formula & space group & method & enthalpy of formation [eV atom⁻¹] \\
\hline
tetragonal TiTa$_{2}$Nb$_{3}$ & P4/mmm, No. 123 & PET-OMAD-S (machine-learned potential) & 0.03 \\
orthorhombic In$_{3}$Ga$_{2}$AlAs$_{6}$ & Pmm2, No. 25 & PET-OMat-S (machine-learned potential) & -0.29 \\